{"compound": "TiMoN", "space_group": "P3m1", "method": "WC", "mean density of states in a window of roughly ±0.2 eV centred on EF [states/eV per atom]": 0.396, "⟨vF⟩ [10⁵ m/s]": 4.999}
{"compound": "Sr₂HfSnO₆", "space_group": "P4/mmm", "system": "4.5 GPa", "method": "CHGNet 0.3.0 (machine-learned potential)", "cell volume per atom [Å3/atom]": 13.7}